At the HSE06 on r2SCAN+rVV10 geometries level, wurtzite-type GaN substituted with zinc on 6.25% of the cation sites and compensating nitrogen vacancies on 2.08% of the nitrogen sites (unstressed, disorder represented by a single Ga45Zn3N47 quasirandom cell) (remark: this method missed its lab check) shows a calculated Eg (counting any defect levels) of 1.86 eV. According to HSE06 on r2SCAN+rVV10 geometries, polar orthorhombic HfO2 (space group 29) with cation-site Yb at 6.25% and compensating O vacancies on 1.56% of the O sublattice (0 GPa, one Hf30Yb2O63 quasirandom supercell, spatially uniform +P to −P switching, cross-plane oxygen motion through Pbcm) (remark: 4f levels left out) has a calculated Eg (at the transition state) of 4.70 eV. According to hybrid DFT (HSE06), monoclinic (P21/c) Hf0.5Zr0.5O2 with La on 3.12% of the cation sites, Sc on 3.12% of the cation sites and compensating vacancies on 1.56% of the O sites (stress-free, one quasi-random Hf15Zr15LaScO63 cell) (remark: not checked against measurements) has a calculated Eg (counting any defect levels) of 5.14 eV. At the HSE06 on r2SCAN+rVV10 geometries level, 12.5 cat.% Ge-doped tetragonal ZrO2 (P42/nmc), dopants filling adjacent cation planes in turn normal to the polar-phase b axis (fully relaxed Zr28Ge4O64 supercell) (remark: not checked against measurements) shows a calculated Eg (counting any defect levels) of 5.64 eV. At the DFT-LDA level, antipolar orthorhombic (Pbca) ZrO2 doped with 9.38 cat.% Ca, charge-compensated by oxygen vacancies on 4.69% of the O sites (unstressed, disorder represented by a single Zr29Ca3O61 quasirandom cell) (remark: not checked against measurements) shows a calculated Eg (counting any defect levels) of 3.70 eV. At the HSE06 on r2SCAN+rVV10 geometries level, layered hexagonal (held flat) AlN with Lu on 33.3% of the cation sites (clamped to the wurtzite phase's (0001) plane at -3% biaxial strain, one quasi-random Al32Lu16N48 cell) (remark: this method missed its lab check) shows a calculated Eg (counting any defect levels) of 3.34 eV. At the hybrid DFT (HSE06) level, Mg and Zr co-doped wurtzite Al0.75Sc0.25N (4.17% and 4.17% of cation sites, respectively) (unstressed, disorder represented by a single Al32Sc12Zr2Mg2N48 quasirandom cell) (remark: this method missed its lab check) shows a calculated Eg (counting any defect levels) of 4.22 eV. At the DD-PBE0 on r2SCAN+rVV10 geometries level, perovskite-type PbTiO3 ((001) film at 0% biaxial strain, space group Amm2) (remark: not checked against measurements) shows a calculated Eg of 2.95 eV. At the r2SCAN+rVV10 level, a 180° domain wall of (010) orientation in HfO2 in its polar orthorhombic Pca2_1 structure (with the tetragonal pattern reversed and the polar layers in register, which is locally Pbca, strained across the polar axis by 0% along a and -1.5% along b) (remark: not checked against measurements) shows a calculated Eg (of a single domain, on the supercell's k-mesh) of 4.99 eV, a calculated Eg (with the walls, on the supercell's k-mesh) of 4.92 eV, a ΔEv (relative to single domain) of -0.01 eV and a conduction band minimum relative to that of a single domain of -0.09 eV. At the DFT-LDA level, polar orthorhombic HfO2 (space group 29) with cation-site Ba at 3.12% and compensating O vacancies on 1.56% of the O sublattice ((001) film, in-plane biaxial strain +3%, a single quasi-random Hf31BaO63 configuration) (remark: not checked against measurements) shows a calculated Eg (counting any defect levels) of 3.58 eV. According to HSE06 on r2SCAN+rVV10 geometries, multilayer MoS2 with 4 layers ordered AbA, BcB, AbA, BaB from the bottom up (stacking written from the bottom layer up, anion sites capitalized) (remark: not checked against measurements) has a calculated Eg of 1.54 eV. At the DFT (PBEsol) level, h-BN-like Ga0.75Sc0.25N with 25% Al substitution on the cation sublattice, layers constrained to be planar (unstressed, disorder represented by a single Ga24Sc12Al12N48 quasirandom cell) (remark: the same calculation in HSE06 missed its lab check) shows a calculated Eg (counting any defect levels) of 1.92 eV. At the DFT-LDA level, B-doped wurtzite Al0.67Sc0.33N with B on 8.33% of cation sites ((0001) film, in-plane biaxial strain -3%, a single quasi-random Al28Sc16B4N48 configuration) (remark: the same calculation in HSE06 missed its lab check) shows a calculated Eg (counting any defect levels) of 2.56 eV. At the DFT (PBEsol) level, Sc-doped wurtzite AlN with Sc on 33.3% of cation sites ((0001) film, in-plane biaxial strain 0%, a single quasi-random Al32Sc16N48 configuration) (remark: the same calculation in HSE06 missed its lab check) shows a calculated Eg (counting any defect levels) of 3.19 eV. At the HSE06 on r2SCAN+rVV10 geometries level, m-ZrO2 (space group P21/c) with uncompensated oxygen vacancies at 1.56% of oxygen sites (constrained to polar-phase (001) (ε_biaxial = -2%), own most stable orientation, Zr32O63 per cell) (remark: not checked against measurements) shows a calculated Eg (counting any defect levels) of 2.21 eV. At the HSE06 on r2SCAN+rVV10 geometries level, antipolar orthorhombic (Pbca) HfO2 doped with 6.25 cat.% Gd, charge-compensated by oxygen vacancies on 1.56% of the O sites (unstressed, disorder represented by a single Hf30Gd2O63 quasirandom cell) (remark: not checked against measurements; 4f levels left out) shows a calculated Eg (counting any defect levels) of 5.56 eV. At the HSE06 on r2SCAN+rVV10 geometries level, anatase TiO2 with 3 Si for Ti in 8 formula units (one quasi-random cell, stress-free, space group P2) (remark: not checked against measurements) shows a calculated Eg of 3.65 eV. According to DFT (PBEsol), Zn and Ti co-doped wurtzite AlN (12.5% and 12.5% of cation sites, respectively) (unstressed, disorder represented by a single Al36Zn6Ti6N48 quasirandom cell) (remark: the same calculation in HSE06 missed its lab check) has a calculated Eg (counting any defect levels) of 1.23 eV. According to HSE06 on r2SCAN+rVV10 geometries, P21/c Hf0.5Zr0.5O2 with 6.25% of the cations replaced by La, charge-balanced by O vacancies at 1.56% site concentration (epitaxially strained to the (111) plane of the polar phase at +3% biaxial strain, in its own lowest-energy orientation, single Hf15Zr15La2O63 SQS) (remark: not checked against measurements) has a calculated Eg (counting any defect levels) of 5.09 eV. According to HSE06 on r2SCAN+rVV10 geometries, P21/c ZrO2 with 6.25% of the cations replaced by La, charge-balanced by O vacancies at 1.56% site concentration (epitaxially strained to the (001) plane of the polar phase at +3% biaxial strain, in its own lowest-energy orientation, single Zr30La2O63 SQS) (remark: not checked against measurements) has a calculated Eg (counting any defect levels) of 5.00 eV. According to HSE06 on r2SCAN+rVV10 geometries, polar orthorhombic (Pca21) ZrO2 with Ti on 3.12% of the cation sites (0 GPa, one Zr31TiO64 quasirandom supercell, spatially uniform +P to −P switching, cross-plane oxygen motion through Pbcm) has a calculated Eg (at the transition state) of 4.82 eV. According to HSE06 on r2SCAN+rVV10 geometries, a 3-layer stack of MoSi2N4 in AbBcBbA BcCaCcB AbBcBbA stacking (stacking written from the bottom layer up, anion sites capitalized) (remark: not checked against measurements) has a calculated Eg of 2.23 eV. According to r2SCAN+rVV10, polar orthorhombic (Pca21) ZrO2 with Ge on 9.38% of the cation sites (stress-free, one quasi-random Zr29Ge3O64 cell) (remark: not checked against measurements; the polar phase is strongly distorted) has a calculated Eg (counting any defect levels) of 4.43 eV. According to HSE06 on r2SCAN+rVV10 geometries, In-doped wurtzite GaN with In on 33.3% of cation sites ((0001) thin film, -2% epitaxial strain, one Ga32In16N48 SQS supercell, lowest unconstrained path found for ferroelectric switching of 48 f.u.) has a calculated Eg (at the transition state) of 2.17 eV.